| Formula | Space group | Method | Remark | Result |
|---|---|---|---|---|
| ErWC2 | Pnma | r²SCAN + spin-orbit coupling | The undoped crystal's own electrons and holes change the coefficient by 10 μV/K or more up to 10²¹ per cm³ at 300 K, up to 10²¹ at 600 K and up to 10²¹ at 900 K, and the second set's often at heavier doping and lower temperature too. Those values, of which some even have their sign reversed, hang on the overlap, and on giving electrons and holes the same relaxation time. r2SCAN can close a real gap | undoped electrical conductivity over relaxation time at room temperature 200 ×10¹⁸ per Ω m s; undoped electrical conductivity over relaxation time at 600 K 200 ×10¹⁸ per Ω m s; undoped electrical conductivity over relaxation time at 900 K 200 ×10¹⁸ per Ω m s |
| Hg(OH)F | P212121 | r²SCAN + spin-orbit coupling | - | undoped electrical conductivity over relaxation time at 900 K 0.00039 ×10¹⁸ per Ω m s |